According to HSE06, an ultrathin sheet of InTe has an EA of 3.45 eV.
According to LDA, a (100) slab of tetragonal Na4MgTe2Cl2 [I4/mmm, No. 139] (8.8 Å film) has an EA of 3.47 eV.